DFT results

When a (110)-oriented surface of Pd4Cu5 (No. 139) (11.3 Å thick film) is calculated with MEAM (force field), the E_surf is 1.4 J m⁻².
We ran DFT-LDA on a (110)-oriented surface of WPt2Cu (No. 123) (3.9 Å thick film) (remark: doubtful: it includes the strain energy of another functional's geometry) and found that its E_surf is 2.8 J m⁻².